DFT (PBE) run on hexagonal Laves phase HfAl2 finished: electronic DOS in a window of about ±0.4 eV centered on the Fermi energy = 0.344 states/eV per atom
DFT (r2SCAN) run on Ni6In2BiSb (Pmm2) finished: electronic DOS in a window of about ±0.4 eV centered on the Fermi energy = 0.551 states/eV per atom
optB88-vdW run on CdB4Sn (Pmmm), Li substituting for Cd, 1 in 4 finished: electronic DOS in a window of about ±0.4 eV centered on the Fermi energy = 0.261 states/eV per atom
AM05 run on Pt finished: electronic DOS in a window of about ±0.4 eV centered on the Fermi energy = 1.491 states/eV per atom
DFT (PBEsol) run on Mo4FeCoB4 (P4/m), Ga substituting for B, 25% Ga finished: electronic DOS in a window of about ±0.4 eV centered on the Fermi energy = 0.704 states/eV per atom, degree of spin polarisation around E_F = -13.50 %, net spin magnetization integrated over the cell = 2.142 μB, maximum atom-resolved spin moment = 1.917 μB
DFT (LDA) run on WC-type TaAs, under +1.5% of biaxial strain in the (0001) plane finished: electronic DOS in a window of about ±0.4 eV centered on the Fermi energy = 0.212 states/eV per atom
AM05 run on Ti8C5 (R-3m) finished: electronic DOS in a window of about ±0.4 eV centered on the Fermi energy = 0.494 states/eV per atom
rev-vdW-DF2 run on ordered Si0.5Ge0.25Sn0.25 (Cm) finished: electronic DOS in a window of about ±0.4 eV centered on the Fermi energy = 0.113 states/eV per atom
DFT (PBEsol) run on CuS2 (Pa-3), Se substituting for S, 1 in 16 finished: electronic DOS in a window of about ±0.4 eV centered on the Fermi energy = 0.495 states/eV per atom
DFT (PBEsol) run on bct Sn (I4/mmm), neutral vacancy, 32-atom cell (remark: doubtful: the k-mesh, or the interpolation on it, may be too coarse) finished: electronic DOS in a window of about ±0.4 eV centered on the Fermi energy = 0.613 states/eV per atom
DFT (r2SCAN) run on MoReS2Te2 (Imm2), N substituting for S (next to 1 Mo and 2 Re), 25% N (remark: doubtful: the average over energy may be far from the value at the Fermi level itself, and can even change the other way) finished: electronic DOS in a window of about ±0.4 eV centered on the Fermi energy = 0.448 states/eV per atom
DFT (PBE) run on ordered Hf0.5Zr0.5C (P4/mmm), O substituting for C (next to 2 Hf and 4 Zr), 25% O finished: electronic DOS in a window of about ±0.4 eV centered on the Fermi energy = 0.229 states/eV per atom
DFT (LDA) run on InGa2SbBi2 (P3m1), Ge substituting for Ga (next to 4 Bi), 1 in 8 finished: electronic DOS in a window of about ±0.4 eV centered on the Fermi energy = 0.143 states/eV per atom
optB88-vdW run on CuInAl (Amm2), Hg substituting for In (next to 9 Al, 4 Cu and 2 In), 8.33% Hg finished: electronic DOS in a window of about ±0.4 eV centered on the Fermi energy = 0.338 states/eV per atom
rev-vdW-DF2 run on Se (Pm-3m) finished: electronic DOS in a window of about ±0.4 eV centered on the Fermi energy = 0.540 states/eV per atom
PBE+D3(BJ) run on WTiS2Te2 (P-6m2), As substituting for Te, 1 in 8 finished: electronic DOS in a window of about ±0.4 eV centered on the Fermi energy = 0.460 states/eV per atom, degree of spin polarisation around E_F = 6.58 %, net spin magnetization integrated over the cell = 1.008 μB, maximum atom-resolved spin moment = 0.161 μB
DFT (PBEsol) run on ullmannite (NiSbS) finished: electronic DOS in a window of about ±0.4 eV centered on the Fermi energy = 0.455 states/eV per atom
revTPSS run on Hf4CN3 (Pm-3m), neutral interstitial H atom, 32-atom cell finished: electronic DOS in a window of about ±0.4 eV centered on the Fermi energy = 0.262 states/eV per atom
DFT (PBEsol) run on WMoN2 (P63/mmc), neutral Mo-on-W antisite, under +0.75% of biaxial strain in the (0001) plane (on the ordered crystal's own axes), 32-atom cell finished: electronic DOS in a window of about ±0.4 eV centered on the Fermi energy = 0.427 states/eV per atom
DFT (PBEsol) run on Bi2Se (I41/amd), P substituting for Se, 1 in 8 finished: electronic DOS in a window of about ±0.4 eV centered on the Fermi energy = 0.352 states/eV per atom
DFT (r2SCAN) run on Sr3NbO4 (Pm-3m) finished: electronic DOS in a window of about ±0.4 eV centered on the Fermi energy = 0.512 states/eV per atom
DFT (r2SCAN) run on D03 Fe3Ni finished: electronic DOS in a window of about ±0.4 eV centered on the Fermi energy = 0.755 states/eV per atom, degree of spin polarisation around E_F = -63.85 %, shear modulus (VRH average) = 90.48 GPa, E_VRH = 233.4 GPa, maximum atom-resolved spin moment = 2.998 μB, polycrystalline Poisson's ratio ν (Hill average) = 0.290
r2SCAN+rVV10 run on TiPtSe4 (P-3m1), Ta substituting for Ti, 1 in 4 finished: electronic DOS in a window of about ±0.4 eV centered on the Fermi energy = 0.303 states/eV per atom
DFT (PBE) run on Ga4AlAs2Sb3 (R3m), neutral missing As atom (next to 1 Al and 3 Ga), 30-atom cell (remark: doubtful) finished: electronic DOS in a window of about ±0.4 eV centered on the Fermi energy = 0.155 states/eV per atom
DFT (LDA) run on NbWSe4 (P-6m2), neutral missing Se atom (next to 3 W), 24-atom cell (remark: doubtful) finished: electronic DOS in a window of about ±0.4 eV centered on the Fermi energy = 0.490 states/eV per atom
DFT (r2SCAN) run on ZrTaC2 (R-3m), neutral Zr-on-Ta antisite, 28-atom cell finished: electronic DOS in a window of about ±0.4 eV centered on the Fermi energy = 0.255 states/eV per atom
DFT (PBEsol) run on Hf4ZrN5 (Cm), neutral Hf vacancy (site 2 of 4), 30-atom cell finished: electronic DOS in a window of about ±0.4 eV centered on the Fermi energy = 0.312 states/eV per atom
DFT (PBE) run on GePb2 (I-4m2), neutral missing Ge atom, 30-atom cell finished: electronic DOS in a window of about ±0.4 eV centered on the Fermi energy = 0.398 states/eV per atom
DFT (r2SCAN) run on Si5C (I-4m2), Ge substituting for Si (site 2 of 3), 1 in 45 finished: electronic DOS in a window of about ±0.4 eV centered on the Fermi energy = 0.058 states/eV per atom
DFT (r2SCAN) run on Ti7NbN8 (C2/m), neutral missing Ti atom (site 2 of 4), 32-atom cell finished: electronic DOS in a window of about ±0.4 eV centered on the Fermi energy = 0.370 states/eV per atom
revTPSS run on Cd4Mg2S3Se3 (P-3m1), Br substituting for S (next to 6 Mg), 1 in 9 finished: electronic DOS in a window of about ±0.4 eV centered on the Fermi energy = 0.055 states/eV per atom
DFT (PBE) run on ZrAs2 (Pnma) finished: electronic DOS in a window of about ±0.4 eV centered on the Fermi energy = 0.186 states/eV per atom